Computed values

Li2HgSnSe4(010) (space group Pmn2_1, #31) / r2SCAN+rVV10 / surface energy: 0.3 J/m²
Mg4Si2O7(NH2)(OH) (space group Cm), (101) surface / r2SCAN+rVV10 / surface energy: 0.9 J/m²
LiFe2Mo3N6(101) (space group Cmcm, #63) / DFT-PBEsol / surface energy: 2.0 J/m²
CdIn2GeAs4(103) (space group I-42m, #121) / r2SCAN+rVV10 / surface energy: 0.8 J/m²